Q: What does HSE06 hybrid DFT give for a scandium dopant on an aluminum site complexed with a lithium dopant on an aluminum site (Sc<sub>Al</sub>–Li<sub>Al</sub>) in wurtzite AlN (charge 0, spin 1, about Cs symmetry, nucleus: N with 2 Al at 1.83 Å, 1 Li at 1.96 Å and 1 Sc at 2.02 Å, 3.17 Å from the atom with the most spin)?
A: The nitrogen-14 hyperfine interaction tensor eigenvalue closest to zero is 1.61 MHz, the nitrogen-14 hyperfine interaction tensor eigenvalue with the middle absolute value is 2.81 MHz, the ¹⁴N hyperfine A-tensor eigenvalue with the largest absolute value is 13.8 MHz and the core polarisation term of the ¹⁴N isotropic HFCC is -4.39 MHz.

Q: What does HSE06 hybrid DFT give for a magnesium dopant on a boron site complexed with a carbon dopant on a boron site (Mg<sub>B</sub>–C<sub>B</sub>) in hexagonal BN (at the measured lattice, charge +1, spin 1/2, about C1 symmetry, nucleus: N with 3 B at 1.45 to 1.46 Å, 2.41 Å from the atom with the most spin)?
A: The nitrogen-14 hyperfine interaction tensor eigenvalue closest to zero is 4.95 MHz, the nitrogen-14 hyperfine interaction tensor eigenvalue with the middle absolute value is 5.11 MHz, the ¹⁴N hyperfine A-tensor eigenvalue with the largest absolute value is 12.1 MHz and the core polarisation term of the ¹⁴N isotropic HFCC is -2.14 MHz.